DFT results

reaction Al(acac)(CH3)2* → Al(acac)(CH3)* + CH3* on Co(0001), acac: acetylacetonate
functional: harmonic transition-state theory on RPBE//rev-vdW-DF2
remark: no saddle, as the path falls straight to the products
log10 of the backward rate constant in s⁻¹ (300 °C, per site at unit coverages): 7.4
log10 of the reaction probability per collision from the gas (300 °C): -20.0

surface reaction H2O* + I* → HI* + OH* on the Al-terminated Al3Ta(110) surface
functional: optB88-vdW//rev-vdW-DF2
remark: not checked against measurements
reaction energy (each species adsorbed separately): 0.47 eV

bare MgO(100), O atom (bonded to O and 2 Mg of the surface) of adsorbed atomic O, coverage 0.71 per nm²
functional: r²SCAN ΔSCF on r²SCAN+rVV10 geometries
remark: less sure, as electrons probably drifted into a level that the hole pulls down
core-level O 1s binding energy (from the vacuum level of the adsorbate-free surface, calibrated to one measured line): 535.54 eV
core-level O 1s binding-energy shift (relative to the substrate's own line): 1.67 eV
final-state (screening) part of the O 1s shift (relative to the substrate's own line): -0.02 eV

homonuclear pair of neutral barium atoms in isolation, lowest electronic state found, relative to the separate atoms
functional: scalar-relativistic CCSD(T)
remark: not checked against measurements
interaction energy (1.6 Å apart): 52.05 eV
interaction energy (1.8 Å apart): 27.80 eV
interaction energy (2 Å apart): 14.81 eV
interaction energy (2.2 Å apart): 7.892 eV
interaction energy (2.4 Å apart): 4.286 eV
interaction energy (2.6 Å apart): 2.475 eV

gaseous GeBr2I, name: dibromoiodogermyl radical
functional: B2GP-PLYP-D3(BJ)//ωB97X-D3(BJ)
remark: not checked against measurements
vertical ionization energy: 8.67 eV
adiabatic ionization energy: 7.86 eV
adiabatic electron affinity: 3.75 eV

gaseous WCl5(OH2), name: aquapentachlorotungsten
functional: ωB97M-V//ωB97X-D3(BJ)
W 5d share of the orbital emptied by vertical ionization: 61 %
Cl 3p share of the orbital emptied by vertical ionization: 35 %
root-mean-square radius of the orbital emptied by vertical ionization: 1.8 Å

wurtzite-structure GaN containing 16.7 at.% zinc and 16.7 at.% tin relative to total cations, stress-free, one quasi-random Ga32Zn8Sn8N48 cell
functional: PBEsol
remark: the same calculation in HSE06 missed its lab check
computed band gap (counting any defect levels): 0.34 eV

amorphous Ga2O3, O atom (neighbours Ga at 1.77 Å (which has 4 O), Ga at 1.80 Å (5 O)), defect-free, quenched sample 4, 1 eV broadening, energy scale calibrated to ZnO's measured peak
functional: r²SCAN with a full core hole
remark: not checked against measurements; a learned potential made the glass
peak cross-section of the O K-edge absorption (1st of 3 peaks): 1.11 Mb
peak cross-section of the O K-edge absorption (2nd of 3 peaks): 0.66 Mb
peak cross-section of the O K-edge absorption (3rd of 3 peaks): 0.37 Mb

4H-silicon carbide, complex formed by a magnesium-on-silicon substitution and a native carbon interstitial, 4H polytype, charge -2, Cs symmetry, local vibrational mode: the highest of 3, mainly a stretch of C-C
functional: r2SCAN
share of the mode's kinetic energy (on the defect's C): 0.49
share of the mode's kinetic energy (on a C 1.33 Å from the defect's C): 0.49
angle of the motion from the c axis (for the defect's C): 82 degrees

wurtzite-structure AlN containing 8.33 at.% calcium and 8.33 at.% hafnium relative to total cations, stress-free, one quasi-random Al40Ca4Hf4N48 cell
functional: HSE06
remark: the same calculation in r2SCAN+rVV10 missed its lab check
electromechanical coupling kt²: 9.9 %

single gas-phase pair of neutral Mn and Rb atoms, lowest electronic state found, relative to the separate atoms
functional: scalar-relativistic Hartree-Fock
remark: not checked against measurements
interaction energy (2 Å apart): 6.202 eV
interaction energy (2.2 Å apart): 4.086 eV
interaction energy (2.4 Å apart): 2.788 eV
interaction energy (2.6 Å apart): 1.943 eV
interaction energy (2.8 Å apart): 1.348 eV
interaction energy (3 Å apart): 0.881 eV

gas-phase reaction InMe2(NEtMe) → InMe2(NHMe) + C2H4
functional: r²SCAN-D4//PBE0-D3(BJ)
remark: not checked against measurements
reaction enthalpy at 298 K: 84.4 kJ/mol

orthorhombic SrSn [Cmcm, #63], r2SCAN structure, axes c < a < b
functional: PBEsol
ballistic conductance per area (across the (001) plane): 0.282 ×10¹⁵ S/m²
ballistic conductance per area (across the (100) plane): 0.199 ×10¹⁵ S/m²
ballistic conductance per area (across the (010) plane): 0.142 ×10¹⁵ S/m²
ballistic conductance per area (across the (110) plane): 0.202 ×10¹⁵ S/m²
ballistic conductance per area (across the (101) plane): 0.256 ×10¹⁵ S/m²
ballistic conductance per area (across the (011) plane): 0.269 ×10¹⁵ S/m²

Sn-decorated Σ3 (111)[1-10] STGB of BCC Mo, substituting for Mo, 5.82 solute atoms per nm²
functional: r2SCAN
shortest Sn-Mo distance: 2.89 Å
Bader charge of the Sn solute: -0.17 e
expansion normal to the boundary, relative to the clean one: 0.17 Å

bare Cu(111), C atom (bonded to H and 2 C, and to Cu of the surface; one of 4 alike) of intact adsorbed CpH, coverage 1.14 per nm²
functional: r²SCAN ΔSCF on r²SCAN+rVV10 geometries
remark: its lab check passed, but had no case like this
core-level C 1s binding energy (from the Fermi level, calibrated to one measured line): 284.03 eV

O2 at the S site of a free-standing CdI2-type (1T) SnS2 monolayer
functional: HSE06
remark: such sites, shapes and spins missed their lab check
net spin moment (charge +2): 0.0 μB
net spin moment (charge +1): 1 μB
net spin moment (charge 0): 0.0 μB

substitution of NH3 for H2O in aqueous [Pb(NH3)3(H2O)2]²⁺ to form [Pb(NH3)4(H2O)]²⁺
functional: DLPNO-CCSD(T)/CBS//B3LYP-D4 plus ωB97M-V/SMD solvation with no outer waters
remark: the same calculation in ωB97M-V/SMD missed its lab check; the method's mean absolute error on like measurements is 9.5 log units
log10 of the binding constant at 25 °C: 0.3

an intermediate of the gas-phase ligand exchange Al(CH3)2Cl + BH3 → AlH(CH3)Cl + BH2CH3, singlet, with both the old and the new bonds
functional: ωB97M-V//ωB97X-D3(BJ)
remark: not checked against measurements
enthalpy at 298 K relative to the separated reactants: -118.8 kJ/mol

single gas-phase pair of neutral Ge and Pd atoms, lowest electronic state found, head-on collision, by centre-of-mass energy
functional: scalar-relativistic r²SCAN
remark: not checked against measurements
distance of closest approach (at 1 eV): 1.722 Å
distance of closest approach (at 3 eV): 1.659 Å
distance of closest approach (at 10 eV): 1.522 Å
distance of closest approach (at 30 eV): 1.338 Å
distance of closest approach (at 100 eV): 1.101 Å
distance of closest approach (at 300 eV): 0.868 Å

gas-phase reaction CrI3 → CrI2 + I
functional: PBE0-D3(BJ)
Cr-I distance to the leaving ligand in the reactant: 2.485 Å
total Wiberg-Mayer bond order to the leaving ligand: 0.90
relaxed force constant of the bond that breaks: 165 N/m
Bader charge on the leaving ligand in the reactant: -0.39 e
electronic dissociation energy to unrelaxed fragments: 195 kJ/mol

dissociation of aqueous [GeF3(OH)(H2O)2] into [GeF3(OH)2]⁻, H⁺ and H2O
functional: r²SCAN-D4/SMD//B3LYP-D4 with 12 explicit outer waters
remark: the same calculation in ωB97M-V/SMD missed its lab check; the method's mean absolute error on like measurements is 2.6 log units
pKa at 25 °C: 4.3

monoclinic ZrO2, space group P21/c, anion-doped with nitrogen (3.12% of anion sites) and containing 1.56% compensating oxygen vacancies, clamped to the polar phase's (001) plane at -2% biaxial strain, in its own lowest orientation, Zr32O61N2 cell
functional: r²SCAN+rVV10
mean Bader charge of Zr: 2.66 e
mean Bader charge of N: -1.71 e
mean Bader charge of O: -1.34 e

Cl-covered Si(001)-2×1, strained by +1.5% in its plane, reaction H2(g) + Cl* → H* + HCl(g) (exchange with a surface group; the two bonds swap partners) at a surface Si atom, 2.44 nm² cell
functional: r²SCAN+rVV10
length of the new H-Si bond in the product: 1.49 Å

orthorhombic Cu3Al [Pmmn, #59], vacancy on the aluminum sublattice, with the a axis shorter than b
functional: r²SCAN + dilute-defect thermodynamics
remark: this method missed its lab check on diffusion in compounds
effective (Arrhenius) formation energy at 300 °C (stoichiometric crystal): 1.52 eV
effective (Arrhenius) formation energy at 300 °C (0.2 at.% excess Al): 1.78 eV
effective (Arrhenius) formation energy at 300 °C (0.2 at.% excess Cu): 1.26 eV

monoclinic hafnium oxide, technetium-on-hafnium substitution, net spin 2 μB at charge +1 and 3 μB at charge 0
functional: r2SCAN
remark: the host also self-traps holes; such energies were too low in their lab check
vertical emission energy if radiative (hole capture at charge 0): 0.24 eV
vertical photoionization energy (hole release from charge +1): 2.83 eV

non-polar orthorhombic HfO2 (space group Pbcn) doped with 3.12 cat.% Ba and charge-balanced by oxygen vacancies on 1.56% of oxygen sites, clamped to the polar phase's (001) plane at +1% biaxial strain, in its own lowest orientation, one quasi-random Hf31BaO63 cell
functional: PBEsol
remark: not checked against measurements
energy relative to the polar Pca21 film: 97.0 meV per formula unit

P21/c-phase HfO2 with 3.12% of cation sites La, 3.12% of cation sites Sc and 1.56% of O sites vacant to compensate charge, stress-free, one quasi-random Hf30LaScO63 cell
functional: r2SCAN
remark: not checked against measurements
mean optical permittivity: 4.53

aqueous cleavage of the Sc-N bond of Sc(OH)2(H2O)-NHSc(OH)2(H2O) (a cluster model of ScN) by H2O2 (keeping its O-O bond), 3 further explicit waters, etchant at 1 mol/L, a path on which the metal first binds the new group
functional: ωB97M-V/C-PCM//B3LYP-D4
remark: this method missed its lab check; includes the metal's uptake of water; the metal may hold too few waters; forms with a further bridge, which can be much lower, were left out
Gibbs energy of the product complex relative to the separated reactants (25 °C): -114.6 kJ/mol

surface dissociation AlH2(N(CH3)3)* → AlH2* + N(CH3)3* on CoAl(110) with Al/Co termination
functional: harmonic transition-state theory on RPBE//rev-vdW-DF2
log10 of the forward rate constant in s⁻¹ (200 °C): 7.3
log10 of the forward rate constant in s⁻¹ (300 °C): 8.4
log10 of the forward rate constant in s⁻¹ (400 °C): 9.1
log10 of the backward rate constant in s⁻¹ (300 °C, per site at unit coverages): 11.3

Si44N62H26 supercell representing amorphous SiN:H with 20 at% H, reaction Si-H + H2O → Si-OH + H2 of one molecule with one Si-H bond, at one 1.48 Å bond picked for a low transition state, with the attacked Si bonded to 1 H and 3 N, and the leaving H to 1 Si
functional: r²SCAN on r²SCAN+rVV10 geometries
remark: barely checked against measurements; the glass is a bond-switching model; other bonds change too; probably about 0.2 eV too low, to judge by coupled cluster on molecules
transition-state energy (relative to the free gas and the empty glass): 1.09 eV
activation barrier (from the molecule's lowest state beside the bond): 1.71 eV

AlMe2Cl adsorbed on Ru(0001), with a quarter layer of O in hcp hollows (2×2), coverage 0.99 per nm², intact
functional: r²SCAN+rVV10
deformation energy of the surface: 0.18 eV
deformation energy of the adsorbate: 0.70 eV
interaction energy of the deformed adsorbate and surface: -3.20 eV
nonlocal dispersion term of the adsorption energy: -0.50 eV

B2 TiRh [Pm-3m, #221], r2SCAN structure
functional: HSE06 + Boltzmann transport with a constant mean free path
remark: the same calculation in r2SCAN missed its lab check; the lattice has imaginary phonons at 295 K in one or more functionals
ordinary weak-field Hall coefficient at 295 K (negative if electron-like): -0.884 ×10⁻¹⁰ m³/C